gaseous Ge(allyl)Me3, name: (allyl)trimethylgermane | binary-encounter-Bethe (BEB) theory on G0W0 levels//ωB97X-D3(BJ) (remark: not checked against measurements) | total electron-impact ionization cross section at 70 eV 21.8 Å² | total electron-impact ionization cross section at 100 eV 20.8 Å² | total electron-impact ionization cross section at 200 eV 16.1 Å² | total electron-impact ionization cross section at 500 eV 9.22 Å² | total electron-impact ionization cross section at 1000 eV 5.53 Å²
gaseous LaCl2(NHtBu), name: (tert-butylamido)dichlorolanthanum | binary-encounter-Bethe (BEB) theory on Hartree-Fock orbitals with an ωB97M-V threshold (remark: not checked against measurements) | total electron-impact ionization cross section at 70 eV 23.9 Å² | total electron-impact ionization cross section at 100 eV 23.1 Å² | total electron-impact ionization cross section at 200 eV 18.2 Å² | total electron-impact ionization cross section at 500 eV 10.6 Å² | total electron-impact ionization cross section at 1000 eV 6.36 Å²
gaseous PCl2(hmds), name: (bis(trimethylsilyl)amino)dichlorophosphine | binary-encounter-Bethe (BEB) theory on Hartree-Fock orbitals with an ωB97M-V threshold (remark: not checked against measurements) | total electron-impact ionization cross section at 70 eV 33.5 Å² | total electron-impact ionization cross section at 100 eV 32.4 Å² | total electron-impact ionization cross section at 200 eV 25.3 Å² | total electron-impact ionization cross section at 500 eV 14.6 Å² | total electron-impact ionization cross section at 1000 eV 8.77 Å²
gaseous SiClI2, name: chlorodiiodosilyl radical | binary-encounter-Bethe (BEB) theory on G0W0 levels//ωB97X-D3(BJ) (remark: not checked against measurements) | total electron-impact ionization cross section at 70 eV 17.4 Å² | total electron-impact ionization cross section at 100 eV 15.9 Å² | total electron-impact ionization cross section at 200 eV 11.6 Å² | total electron-impact ionization cross section at 500 eV 6.34 Å² | total electron-impact ionization cross section at 1000 eV 3.73 Å²
gaseous SiI3, name: triiodosilyl radical | binary-encounter-Bethe (BEB) theory on G0W0 levels//ωB97X-D3(BJ) (remark: not checked against measurements) | total electron-impact ionization cross section at 70 eV 19.7 Å² | total electron-impact ionization cross section at 100 eV 17.8 Å² | total electron-impact ionization cross section at 200 eV 12.7 Å² | total electron-impact ionization cross section at 500 eV 6.86 Å² | total electron-impact ionization cross section at 1000 eV 4.02 Å²
gaseous SiF(OMe)2, name: fluorodimethoxosilicon | binary-encounter-Bethe (BEB) theory on G0W0 levels//ωB97X-D3(BJ) (remark: not checked against measurements) | total electron-impact ionization cross section at 70 eV 12.9 Å² | total electron-impact ionization cross section at 100 eV 13.0 Å² | total electron-impact ionization cross section at 200 eV 10.8 Å² | total electron-impact ionization cross section at 500 eV 6.62 Å² | total electron-impact ionization cross section at 1000 eV 4.08 Å²
gaseous ZnH(NH2), name: amidohydridozinc | binary-encounter-Bethe (BEB) theory on G0W0 levels//ωB97X-D3(BJ) (remark: not checked against measurements) | total electron-impact ionization cross section at 70 eV 6.23 Å² | total electron-impact ionization cross section at 100 eV 6.27 Å² | total electron-impact ionization cross section at 200 eV 5.46 Å² | total electron-impact ionization cross section at 500 eV 3.63 Å² | total electron-impact ionization cross section at 1000 eV 2.35 Å²
gaseous GeMeI, name: iodo(methyl)germanium | binary-encounter-Bethe (BEB) theory on G0W0 levels//ωB97X-D3(BJ) (remark: not checked against measurements) | total electron-impact ionization cross section at 70 eV 12.9 Å² | total electron-impact ionization cross section at 100 eV 11.8 Å² | total electron-impact ionization cross section at 200 eV 8.57 Å² | total electron-impact ionization cross section at 500 eV 4.70 Å² | total electron-impact ionization cross section at 1000 eV 2.77 Å²
gaseous BCl2(OPh), name: dichloro(phenoxy)borane | binary-encounter-Bethe (BEB) theory on G0W0 levels//ωB97X-D3(BJ) (remark: not checked against measurements) | total electron-impact ionization cross section at 70 eV 23.0 Å² | total electron-impact ionization cross section at 100 eV 22.4 Å² | total electron-impact ionization cross section at 200 eV 17.8 Å² | total electron-impact ionization cross section at 500 eV 10.4 Å² | total electron-impact ionization cross section at 1000 eV 6.30 Å²
gaseous GeH3(NEtMe), name: (ethylmethylamino)germane | binary-encounter-Bethe (BEB) theory on G0W0 levels//ωB97X-D3(BJ) (remark: not checked against measurements) | total electron-impact ionization cross section at 70 eV 16.1 Å² | total electron-impact ionization cross section at 100 eV 15.5 Å² | total electron-impact ionization cross section at 200 eV 12.0 Å² | total electron-impact ionization cross section at 500 eV 6.91 Å² | total electron-impact ionization cross section at 1000 eV 4.15 Å²
gaseous Hf(OMe)4(NCMe), name: (acetonitrile)tetramethoxohafnium | binary-encounter-Bethe (BEB) theory on G0W0 levels//ωB97X-D3(BJ) (remark: not checked against measurements) | total electron-impact ionization cross section at 70 eV 31.8 Å² | total electron-impact ionization cross section at 100 eV 31.5 Å² | total electron-impact ionization cross section at 200 eV 25.6 Å² | total electron-impact ionization cross section at 500 eV 15.3 Å² | total electron-impact ionization cross section at 1000 eV 9.38 Å²
gaseous MoCl3(NEt2), name: trichloro(diethylamido)molybdenum | binary-encounter-Bethe (BEB) theory on G0W0 levels//ωB97X-D3(BJ) (remark: not checked against measurements) | total electron-impact ionization cross section at 70 eV 29.6 Å² | total electron-impact ionization cross section at 100 eV 28.6 Å² | total electron-impact ionization cross section at 200 eV 22.4 Å² | total electron-impact ionization cross section at 500 eV 13.0 Å² | total electron-impact ionization cross section at 1000 eV 7.82 Å²
gaseous IrI(CO)3, name: tricarbonyliodoiridium | binary-encounter-Bethe (BEB) theory on G0W0 levels//ωB97X-D3(BJ) (remark: not checked against measurements) | total electron-impact ionization cross section at 70 eV 20.5 Å² | total electron-impact ionization cross section at 100 eV 20.0 Å² | total electron-impact ionization cross section at 200 eV 16.1 Å² | total electron-impact ionization cross section at 500 eV 9.61 Å² | total electron-impact ionization cross section at 1000 eV 5.87 Å²
gaseous GeH(vinyl), name: hydrido(vinyl)germanium | binary-encounter-Bethe (BEB) theory on G0W0 levels//ωB97X-D3(BJ) (remark: not checked against measurements) | total electron-impact ionization cross section at 70 eV 9.73 Å² | total electron-impact ionization cross section at 100 eV 9.09 Å² | total electron-impact ionization cross section at 200 eV 6.82 Å² | total electron-impact ionization cross section at 500 eV 3.83 Å² | total electron-impact ionization cross section at 1000 eV 2.28 Å²
gaseous ZnMe(vinyl), name: methyl(vinyl)zinc | binary-encounter-Bethe (BEB) theory on G0W0 levels//ωB97X-D3(BJ) (remark: not checked against measurements) | total electron-impact ionization cross section at 70 eV 11.5 Å² | total electron-impact ionization cross section at 100 eV 11.3 Å² | total electron-impact ionization cross section at 200 eV 9.39 Å² | total electron-impact ionization cross section at 500 eV 5.89 Å² | total electron-impact ionization cross section at 1000 eV 3.72 Å²
gaseous MoCl2Br2, name: dibromodichloromolybdenum | binary-encounter-Bethe (BEB) theory on G0W0 levels//ωB97X-D3(BJ) (remark: not checked against measurements) | total electron-impact ionization cross section at 70 eV 20.0 Å² | total electron-impact ionization cross section at 100 eV 19.0 Å² | total electron-impact ionization cross section at 200 eV 14.6 Å² | total electron-impact ionization cross section at 500 eV 8.30 Å² | total electron-impact ionization cross section at 1000 eV 4.97 Å²
gaseous V(iPr)Cl3, name: trichloro(isopropyl)vanadium | binary-encounter-Bethe (BEB) theory on G0W0 levels//ωB97X-D3(BJ) (remark: not checked against measurements) | total electron-impact ionization cross section at 70 eV 22.4 Å² | total electron-impact ionization cross section at 100 eV 21.8 Å² | total electron-impact ionization cross section at 200 eV 17.2 Å² | total electron-impact ionization cross section at 500 eV 10.0 Å² | total electron-impact ionization cross section at 1000 eV 6.07 Å²
gaseous SO(OH), name: hydroxooxosulfur | binary-encounter-Bethe (BEB) theory on G0W0 levels//ωB97X-D3(BJ) (remark: not checked against measurements) | total electron-impact ionization cross section at 70 eV 6.46 Å² | total electron-impact ionization cross section at 100 eV 6.53 Å² | total electron-impact ionization cross section at 200 eV 5.48 Å² | total electron-impact ionization cross section at 500 eV 3.36 Å² | total electron-impact ionization cross section at 1000 eV 2.07 Å²
gaseous Os(OH)4, name: tetrahydroxoosmium | binary-encounter-Bethe (BEB) theory on G0W0 levels//ωB97X-D3(BJ) (remark: not checked against measurements; a ground state's spin is unsure) | total electron-impact ionization cross section at 70 eV 14.0 Å² | total electron-impact ionization cross section at 100 eV 14.1 Å² | total electron-impact ionization cross section at 200 eV 11.9 Å² | total electron-impact ionization cross section at 500 eV 7.35 Å² | total electron-impact ionization cross section at 1000 eV 4.55 Å²
gaseous Nb(O)Et3, name: triethyloxoniobium | binary-encounter-Bethe (BEB) theory on G0W0 levels//ωB97X-D3(BJ) (remark: not checked against measurements) | total electron-impact ionization cross section at 70 eV 25.4 Å² | total electron-impact ionization cross section at 100 eV 24.7 Å² | total electron-impact ionization cross section at 200 eV 19.5 Å² | total electron-impact ionization cross section at 500 eV 11.4 Å² | total electron-impact ionization cross section at 1000 eV 6.92 Å²
gaseous BBrI, name: bromoiodoboron | binary-encounter-Bethe (BEB) theory on G0W0 levels//ωB97X-D3(BJ) (remark: not checked against measurements) | total electron-impact ionization cross section at 70 eV 11.5 Å² | total electron-impact ionization cross section at 100 eV 10.6 Å² | total electron-impact ionization cross section at 200 eV 7.73 Å² | total electron-impact ionization cross section at 500 eV 4.26 Å² | total electron-impact ionization cross section at 1000 eV 2.52 Å²
gaseous triaz, name: the neutral radical of the 1,3-diisopropyltriazenido ligand | binary-encounter-Bethe (BEB) theory on G0W0 levels//ωB97X-D3(BJ) (remark: not checked against measurements) | total electron-impact ionization cross section at 70 eV 23.1 Å² | total electron-impact ionization cross section at 100 eV 22.6 Å² | total electron-impact ionization cross section at 200 eV 18.1 Å² | total electron-impact ionization cross section at 500 eV 10.7 Å² | total electron-impact ionization cross section at 1000 eV 6.47 Å²
gaseous GaCl(NH3), name: amminechlorogallium | binary-encounter-Bethe (BEB) theory on G0W0 levels//ωB97X-D3(BJ) (remark: not checked against measurements) | total electron-impact ionization cross section at 70 eV 10.7 Å² | total electron-impact ionization cross section at 100 eV 10.2 Å² | total electron-impact ionization cross section at 200 eV 8.13 Å² | total electron-impact ionization cross section at 500 eV 4.93 Å² | total electron-impact ionization cross section at 1000 eV 3.08 Å²
gaseous MoCl5(hmds), name: (bis(trimethylsilyl)amido)pentachloromolybdenum | binary-encounter-Bethe (BEB) theory on Hartree-Fock orbitals with an ωB97M-V threshold (remark: not checked against measurements) | total electron-impact ionization cross section at 70 eV 43.5 Å² | total electron-impact ionization cross section at 100 eV 42.1 Å² | total electron-impact ionization cross section at 200 eV 33.0 Å² | total electron-impact ionization cross section at 500 eV 19.2 Å² | total electron-impact ionization cross section at 1000 eV 11.5 Å²
gaseous YCl2(NiPr2), name: dichloro(diisopropylamido)yttrium | binary-encounter-Bethe (BEB) theory on G0W0 levels//ωB97X-D3(BJ) (remark: not checked against measurements) | total electron-impact ionization cross section at 70 eV 31.2 Å² | total electron-impact ionization cross section at 100 eV 30.0 Å² | total electron-impact ionization cross section at 200 eV 23.5 Å² | total electron-impact ionization cross section at 500 eV 13.6 Å² | total electron-impact ionization cross section at 1000 eV 8.19 Å²
gaseous Zr(OMe)4(NCMe), name: (acetonitrile)tetramethoxozirconium | binary-encounter-Bethe (BEB) theory on G0W0 levels//ωB97X-D3(BJ) (remark: not checked against measurements) | total electron-impact ionization cross section at 70 eV 32.1 Å² | total electron-impact ionization cross section at 100 eV 31.7 Å² | total electron-impact ionization cross section at 200 eV 25.8 Å² | total electron-impact ionization cross section at 500 eV 15.5 Å² | total electron-impact ionization cross section at 1000 eV 9.45 Å²
gaseous ZrCl(NH2)3, name: triamidochlorozirconium | binary-encounter-Bethe (BEB) theory on G0W0 levels//ωB97X-D3(BJ) (remark: not checked against measurements) | total electron-impact ionization cross section at 70 eV 17.1 Å² | total electron-impact ionization cross section at 100 eV 16.6 Å² | total electron-impact ionization cross section at 200 eV 13.1 Å² | total electron-impact ionization cross section at 500 eV 7.69 Å² | total electron-impact ionization cross section at 1000 eV 4.65 Å²
gaseous SeO(OH), name: hydroxooxoselenium | binary-encounter-Bethe (BEB) theory on G0W0 levels//ωB97X-D3(BJ) (remark: not checked against measurements) | total electron-impact ionization cross section at 70 eV 7.14 Å² | total electron-impact ionization cross section at 100 eV 7.15 Å² | total electron-impact ionization cross section at 200 eV 5.92 Å² | total electron-impact ionization cross section at 500 eV 3.59 Å² | total electron-impact ionization cross section at 1000 eV 2.20 Å²
gaseous SnClBr, name: bromochlorotin | binary-encounter-Bethe (BEB) theory on G0W0 levels//ωB97X-D3(BJ) (remark: not checked against measurements) | total electron-impact ionization cross section at 70 eV 12.2 Å² | total electron-impact ionization cross section at 100 eV 11.2 Å² | total electron-impact ionization cross section at 200 eV 8.23 Å² | total electron-impact ionization cross section at 500 eV 4.53 Å² | total electron-impact ionization cross section at 1000 eV 2.68 Å²
gaseous InI3, name: indium triiodide | binary-encounter-Bethe (BEB) theory on G0W0 levels//ωB97X-D3(BJ) (remark: not checked against measurements) | total electron-impact ionization cross section at 70 eV 19.9 Å² | total electron-impact ionization cross section at 100 eV 18.3 Å² | total electron-impact ionization cross section at 200 eV 13.6 Å² | total electron-impact ionization cross section at 500 eV 7.68 Å² | total electron-impact ionization cross section at 1000 eV 4.60 Å²
gaseous AsH(OiPr)2, name: diisopropoxyarsine | binary-encounter-Bethe (BEB) theory on Hartree-Fock orbitals with an ωB97M-V threshold (remark: not checked against measurements) | total electron-impact ionization cross section at 70 eV 21.9 Å² | total electron-impact ionization cross section at 100 eV 21.6 Å² | total electron-impact ionization cross section at 200 eV 17.4 Å² | total electron-impact ionization cross section at 500 eV 10.3 Å² | total electron-impact ionization cross section at 1000 eV 6.28 Å²
gaseous AlMe3(OMe2), name: (dimethyl ether)trimethylaluminium | binary-encounter-Bethe (BEB) theory on G0W0 levels//ωB97X-D3(BJ) (remark: not checked against measurements) | total electron-impact ionization cross section at 70 eV 21.3 Å² | total electron-impact ionization cross section at 100 eV 20.5 Å² | total electron-impact ionization cross section at 200 eV 16.0 Å² | total electron-impact ionization cross section at 500 eV 9.28 Å² | total electron-impact ionization cross section at 1000 eV 5.60 Å²